r2SCAN on r2SCAN+rVV10 geometries run on a-GeSe2, reaction Se-Se + CH3OH → Se-OCH3 + H-Se of one molecule with one Se-Se bond, averaged over 3 representative bonds (remark: barely checked against measurements; a learned potential made the glass; probably about 0.2 eV too low, to judge by coupled cluster on molecules; at some sites it includes a lasting rearrangement of the glass) finished: ΔE‡ (relative to the separated gas molecule and glass) = 2.34 eV
r2SCAN on r2SCAN+rVV10 geometries run on amorphous SiOCN network in which 11% of the atoms are hydrogen (simulation cell Si40O40N18C10H14), reaction Si-C + HCl → Si-Cl + H-C of one molecule with one Si-C bond, at one 1.98 Å bond picked for a low product, with the attacked Si bonded to 2 O, 1 N and 1 C, and the leaving C to 2 H and 2 Si at angles of 97°, 109° and 140° to the bond (remark: barely checked against measurements; the glass is a bond-switching model; other bonds change too; probably about 0.2 eV too low, to judge by coupled cluster on molecules) finished: ΔE‡ (relative to the separated gas molecule and glass) = 1.58 eV, activation barrier ΔE‡ referenced to the molecule's most stable precursor state at the bond = 1.88 eV
r2SCAN on r2SCAN+rVV10 geometries run on amorphous SiC:H with a hydrogen content of 42 at.% (simulation cell Si40C44H60), reaction Si-H + HBr → Si-Br + H2 of one molecule with one Si-H bond, a single 1.48 Å bond taken as typical, Si under attack has 1 Si–H and 3 Si–C bonds, leaving H is bonded to 1 Si (remark: barely checked against measurements; the glass is a bond-switching model; probably about 0.2 eV too low, to judge by coupled cluster on molecules) finished: ΔE‡ (relative to the separated gas molecule and glass) = 2.08 eV, activation barrier ΔE‡ referenced to the molecule's most stable precursor state at the bond = 1.21 eV
PBE0-D3(BJ) on r2SCAN+rVV10 geometries run on amorphous Hf2Si2O5N2, reaction Si-O + HBr → Si-Br + H-O of one molecule with one Si-O bond, at one 1.6 Å bond picked for a low transition state and for a low product, with the attacked Si bonded to 3 O and 1 N, and the leaving O to 1 Si and 1 Hf at an angle of 137° to the bond (remark: barely checked against measurements; a learned potential made the glass; probably about 0.2 eV too low, to judge by coupled cluster on molecules; the search is unsure in glasses with a metal; the highest of 2 saddles; the attacked bond doesn't fully break) finished: ΔE‡ (relative to the separated gas molecule and glass) = 0.72 eV